First-principles data

crystal & theory & remark & forward activation barrier from the adsorbed reactant [eV] \\
\hline
surface decomposition of CH$_3$CH$_2$CH$_2$CH* to CH$_3$CH$_2$CH$_2$C* + H* on the Si termination of Mo$_3$Si(110) & rev-vdW-DF2 & this method missed its lab check & 0.38 \\
cyclo[CCHCHCHCHCH]* → CHCHCHCCHCH* on Ru(10-11) & r2SCAN+rVV10//rev-vdW-DF2 & the same calculation in rev-vdW-DF2 missed its lab check & 1.10 \\
scission of surface-bound Mo(CH$_2$CHCH$_2$)$_2$ into surface-bound Mo(CH$_2$CHCH$_2$) and CH$_2$CHCH$_2$ on Mo(110) & RPBE//rev-vdW-DF2 & - & 0.85 \\
scission of chemisorbed SiH$_2$Cl into adsorbed SiHCl and adsorbed H on CsCl-type RuSi(110) with Ru/Si termination & optB88-vdW//rev-vdW-DF2 & the same calculation in rev-vdW-DF2 missed its lab check & 0.55 \\